1. beta-antimony tritelluride in C2/m: r2SCAN+rVV10 unscreened Drude plasma energy 5.87 eV, smallest principal value of unscreened ħω_p 1.19 eV, lowest plasmon frequency 5.98 eV, −Re(ε)/Im(ε) at a wavelength of 633 nm 0.57, solar absorptivity of the opaque material 21 %, luminous transmittance of a 10 nm thick film 12 %
2. Ca<sub>3</sub>Pd<sub>4</sub>P<sub>4</sub> in Pmmm: DFT (r2SCAN) unscreened Drude plasma energy 3.14 eV, smallest principal value of unscreened ħω_p 2.85 eV, lowest plasmon frequency 15.76 eV, −Re(ε)/Im(ε) at a wavelength of 633 nm 0.04, solar absorptivity of the opaque material 54 %, luminous transmittance of a 10 nm thick film 47 %
3. Th2NbB6C3 in P6/mmm: DFT (r2SCAN) unscreened Drude plasma energy 3.16 eV, smallest principal value of unscreened ħω_p 2.90 eV, lowest plasmon frequency 17.40 eV, solar absorptivity of the opaque material 48 %, luminous transmittance of a 10 nm thick film 33 %, spectral width of the hyperbolic regime 0.00 eV
4. ZrMnCoSi2 in I-4m2: DFT (r2SCAN) unscreened Drude plasma energy 3.63 eV, smallest principal value of unscreened ħω_p 3.50 eV, lowest plasmon frequency 18.80 eV, solar absorptivity of the opaque material 47 %, luminous transmittance of a 10 nm thick film 24 %, spectral width of the hyperbolic regime 0.00 eV
5. Y<sub>12</sub>Ni<sub>6</sub>P in Im-3: DFT (r2SCAN) unscreened Drude plasma energy 1.58 eV, lowest plasmon frequency 13.00 eV, solar absorptivity of the opaque material 46 %, luminous transmittance of a 10 nm thick film 26 %, ⟨ε<sub>2</sub>^inter⟩ (800–2500 nm) 35
6. CaY<sub>4</sub>Te<sub>5</sub> in I4/m: r2SCAN+rVV10 unscreened Drude plasma energy 4.63 eV, smallest principal value of unscreened ħω_p 4.31 eV, lowest plasmon frequency 1.97 eV, width of the transparency window above the plasmon 0.00 eV, −Re(ε)/Im(ε) at a wavelength of 633 nm 0.22, solar absorptivity of the opaque material 48 %
7. LaCo<sub>3</sub>Ge<sub>2</sub> in P6<sub>3</sub>/mmc: DFT (r2SCAN) unscreened Drude plasma energy 2.94 eV, smallest principal value of unscreened ħω_p 1.96 eV, lowest plasmon frequency 15.11 eV, −Re(ε)/Im(ε) at a wavelength of 633 nm 0.13, solar absorptivity of the opaque material 44 %, luminous transmittance of a 10 nm thick film 32 %
8. LaYPd<sub>5</sub>Si<sub>2</sub> in P4/mmm: DFT (r2SCAN) unscreened Drude plasma energy 3.41 eV, smallest principal value of unscreened ħω_p 3.19 eV, lowest plasmon frequency 12.83 eV, −Re(ε)/Im(ε) at a wavelength of 633 nm 0.07, solar absorptivity of the opaque material 42 %, luminous transmittance of a 10 nm thick film 20 %
9. Li<sub>2</sub>AgIn<sub>8</sub> in P4/mmm: DFT (r2SCAN) unscreened Drude plasma energy 6.95 eV, smallest principal value of unscreened ħω_p 6.70 eV, lowest plasmon frequency 11.06 eV, −Re(ε)/Im(ε) at a wavelength of 633 nm 1.7, solar absorptivity of the opaque material 16 %, luminous transmittance of a 10 nm thick film 18 %
10. Sr<sub>2</sub>SnBi<sub>4</sub> in I4/mmm: r2SCAN+rVV10 unscreened Drude plasma energy 6.12 eV, smallest principal value of unscreened ħω_p 4.03 eV, lowest plasmon frequency 11.70 eV, −Re(ε)/Im(ε) at a wavelength of 633 nm 1.7, solar absorptivity of the opaque material 23 %, luminous transmittance of a 10 nm thick film 38 %
11. B2 nickel monoaluminide: DFT (r2SCAN) unscreened Drude plasma energy 7.30 eV, lowest plasmon frequency 18.15 eV, solar absorptivity of the opaque material 37 %, luminous transmittance of a 10 nm thick film 43 %, ⟨ε<sub>2</sub>^inter⟩ (800–2500 nm) 2.4
12. Sr<sub>2</sub>AgGa<sub>4</sub>Sn<sub>3</sub> in P-4m2: DFT (r2SCAN) unscreened Drude plasma energy 4.03 eV, smallest principal value of unscreened ħω_p 1.31 eV, lowest plasmon frequency 12.26 eV, −Re(ε)/Im(ε) at a wavelength of 633 nm 0.18, solar absorptivity of the opaque material 38 %, luminous transmittance of a 10 nm thick film 21 %
13. CaHf<sub>2</sub>ZrN<sub>4</sub> in Imma: DFT (r2SCAN) unscreened Drude plasma energy 5.73 eV, smallest principal value of unscreened ħω_p 5.47 eV, lowest plasmon frequency 2.43 eV, width of the transparency window above the plasmon 0.43 eV, −Re(ε)/Im(ε) at a wavelength of 633 nm 1.4, solar absorptivity of the opaque material 35 %
14. Hf<sub>2</sub>InSb<sub>3</sub> in P-4m2: DFT (r2SCAN) unscreened Drude plasma energy 3.83 eV, smallest principal value of unscreened ħω_p 2.22 eV, lowest plasmon frequency 15.00 eV, solar absorptivity of the opaque material 50 %, luminous transmittance of a 10 nm thick film 28 %, spectral width of the hyperbolic regime 0.00 eV
15. YPdAg<sub>2</sub> in I4/mmm: DFT (r2SCAN) unscreened Drude plasma energy 4.71 eV, smallest principal value of unscreened ħω_p 3.96 eV, lowest plasmon frequency 9.24 eV, −Re(ε)/Im(ε) at a wavelength of 633 nm 0.02, solar absorptivity of the opaque material 47 %, luminous transmittance of a 10 nm thick film 31 %
16. Ti<sub>2</sub>WC<sub>3</sub> in C2/m: DFT (r2SCAN) unscreened Drude plasma energy 4.79 eV, smallest principal value of unscreened ħω_p 4.46 eV, lowest plasmon frequency 23.85 eV, solar absorptivity of the opaque material 45 %, luminous transmittance of a 10 nm thick film 39 %, spectral width of the hyperbolic regime 0.00 eV
17. TaV<sub>5</sub>Mo<sub>4</sub> in P4/mmm: DFT (r2SCAN) unscreened Drude plasma energy 6.42 eV, smallest principal value of unscreened ħω_p 5.22 eV, lowest plasmon frequency 11.25 eV, solar absorptivity of the opaque material 33 %, luminous transmittance of a 10 nm thick film 15 %, spectral width of the hyperbolic regime 0.00 eV
18. SrCuAu4Sn2 in R-3m: DFT (r2SCAN) unscreened Drude plasma energy 4.91 eV, smallest principal value of unscreened ħω_p 1.76 eV, lowest plasmon frequency 11.61 eV, −Re(ε)/Im(ε) at a wavelength of 633 nm 0.35, solar absorptivity of the opaque material 34 %, luminous transmittance of a 10 nm thick film 26 %
19. Sr<sub>2</sub>MgIn<sub>3</sub>Ga<sub>4</sub> in P-4m2: DFT (r2SCAN) unscreened Drude plasma energy 4.23 eV, smallest principal value of unscreened ħω_p 2.38 eV, lowest plasmon frequency 11.85 eV, solar absorptivity of the opaque material 40 %, luminous transmittance of a 10 nm thick film 17 %, spectral width of the hyperbolic regime 0.00 eV
20. HfMn<sub>2</sub>Si<sub>2</sub> in I4/mmm: DFT (r2SCAN) unscreened Drude plasma energy 4.30 eV, smallest principal value of unscreened ħω_p 3.82 eV, lowest plasmon frequency 19.13 eV, solar absorptivity of the opaque material 45 %, luminous transmittance of a 10 nm thick film 26 %, spectral width of the hyperbolic regime 0.00 eV
21. HfTaCu<sub>2</sub>Ge<sub>4</sub> in P4mm: DFT (r2SCAN) unscreened Drude plasma energy 3.48 eV, smallest principal value of unscreened ħω_p 1.89 eV, lowest plasmon frequency 18.76 eV, solar absorptivity of the opaque material 43 %, luminous transmittance of a 10 nm thick film 17 %, spectral width of the hyperbolic regime 0.09 eV
22. Zr5Ru4In in P4/mmm: DFT (r2SCAN) unscreened Drude plasma energy 2.59 eV, smallest principal value of unscreened ħω_p 2.12 eV, lowest plasmon frequency 12.24 eV, solar absorptivity of the opaque material 43 %, luminous transmittance of a 10 nm thick film 20 %, spectral width of the hyperbolic regime 0.00 eV
23. Rh<sub>2</sub>HfGa in I4/mmm: DFT (r2SCAN) unscreened Drude plasma energy 4.97 eV, smallest principal value of unscreened ħω_p 1.96 eV, lowest plasmon frequency 15.59 eV, solar absorptivity of the opaque material 46 %, luminous transmittance of a 10 nm thick film 23 %, spectral width of the hyperbolic regime 0.80 eV
24. ordered SrMg<sub>0.75</sub>Zn<sub>0.25</sub> in P4/mmm: DFT (r2SCAN) unscreened Drude plasma energy 4.22 eV, lowest plasmon frequency 8.86 eV, −Re(ε)/Im(ε) at a wavelength of 633 nm 0.53, solar absorptivity of the opaque material 34 %, luminous transmittance of a 10 nm thick film 39 %, spectral width of the hyperbolic regime 0.00 eV